Formula  Symmetry  System  Theory  Remark  Result
CrFeH  Pmma  +0.75% biaxial strain in the (100) plane  HSE06  -  calculated band gap 0.0 eV
La3Au2  P4/mbm  -  r2SCAN+SOC  -  calculated band gap 0.0 eV
ordered CdHf0.5Zr0.5N2  Imma  Imma order with 46% unlike pairs  HISS+SOC  doubtful: it includes the strain energy of another functional's geometry  energy relative to the P2/m order 5.960 meV/atom
Fe2WCSn  P4/mmm  +2% biaxial strain in the (001) plane  HISS  -  calculated band gap 0.0 eV
TaNb2W4Mo  R-3m  -  r2SCAN  -  volume 17 Å³/atom
Ba4PI5  Immm  -  r2SCAN  doubtful  mean electron effective mass 0.53 m_e
ordered Sc4As0.5P0.5Bi3  Immm  -  r2SCAN  -  lattice constant a 8.241 Å; lattice constant b 8.343 Å; lattice constant c 11.73 Å; density 7.081 g/cm³; mean distance to the nearest neighbour 2.857 Å; shortest distance from Bi to its first shell of neighbours 2.935 Å
ordered In0.6Al0.4P0.6As0.4  R3m  -  PBEsol0  -  calculated smallest direct gap 2.059 eV